r2SCAN meta-GGA gives CaYAu2 in P4/mmm a CIELAB lightness of 73, a colour parameter a* of 14, a CIE 1976 b* coordinate of 18 and a chroma in the CIE L*a*b* colour space of 23.
r2SCAN meta-GGA predicts that Ta₅Rh in C2/m, No. 12 has a CIELAB lightness of 83, a colour parameter a* of 0.00, a CIE 1976 b* coordinate of 5 and a chroma in the CIE L*a*b* colour space of 5.
r2SCAN+rVV10 predicts that Y₂SiTe in R3̄m, No. 166 has a CIELAB lightness of 66, a colour parameter a* of 2, a CIE 1976 b* coordinate of 3 and a chroma in the CIE L*a*b* colour space of 4.
r2SCAN meta-GGA gives HfCoNiGa in F4̄3m, No. 216 a CIELAB lightness of 79, a colour parameter a* of -3, a CIE 1976 b* coordinate of 19 and a chroma in the CIE L*a*b* colour space of 19.